{"compound": "monoclinic C3 O9 Pb1 Sr2", "space_group": "C2, No. 5", "method": "r2SCAN", "remark": "doubtful: the cell and its end members may not have kept one structure", "energy of mixing from PbCO3 and SrCO3 in the R32 structure [meV/atom]": -5.399}